## Cd4Zn3S5Te2 (R3m), biaxial ε∥ = -1%, (0001) plane
PET-OMat-S+D3(BJ) (machine-learned potential) results
V/N: 24.6 Å³/atom